Simulation summary

Q: What does revM11 give for Be$_{2}$Zn$_{2}$STe$_{3}$ (space group R3m, no. 160) (under +3.38% shear between [11$\bar{2}$0] and [0001])?
A: The calculated E$_{gap}$ is 6.8 eV.

Task: estimate the HISS result for HfMnCoSn (space group F$\bar{4}$3m, no. 216).
Answer: calculated E$_{gap}$ 1.2 eV

Q: What does WC give for WSiC$_{2}$ (space group R3m, no. 160) ([1$\bar{1}$00] axis strained uniaxially by +1.6%)?
A: The calculated E$_{gap}$ is 0.0 eV.

Task: estimate the HSE06 result for Ag5PdAl9 (space group R3) (+2.4% biaxial strain in the (10-10) plane).
Answer: calculated E$_{gap}$ 0.0 eV

Q: What does PBEsol give for BaCuGa3 (space group I4mm)?
A: The calculated E$_{gap}$ is 0.0 eV.

Q: What does LDA give for Sr$_{4}$AuCu$_{3}$ (space group Pmm2, no. 25)?
A: The calculated E$_{gap}$ is 0.0 eV.

In experiments on unstrained MgTiO3 (geikielite, R-3), the band gap is 3.7 eV.
Task: estimate the MGGAC result for LiNbO3-type MgTiO3 (space group R3c) (+2.25% uniaxial strain along [1-100]).
Answer: calculated E$_{gap}$ 4.2 eV

Task: estimate the r²SCAN result for InYPd$_{5}$AsP (space group P4mm, no. 99).
Answer: calculated E$_{gap}$ 0.0 eV

Q: What does HSE06 give for BeTiIrGa (space group F$\bar{4}$3m, no. 216)?
A: The calculated E$_{gap}$ is 1.2 eV.

Q: What does HSE06 give for SrZn$_{4}$Sb$_{4}$ (space group I4/m, no. 87)?
A: The calculated E$_{gap}$ is 0.0 eV.

Q: What does HSE06 give for LaCuCdAs2 (space group P3m1)?
A: The calculated E$_{gap}$ is 0.6 eV.

Q: What does HSE06 give for Cd$_{3}$SnSe$_{2}$Te$_{2}$ (space group P4mm, no. 99)?
A: The calculated E$_{gap}$ is 0.0 eV.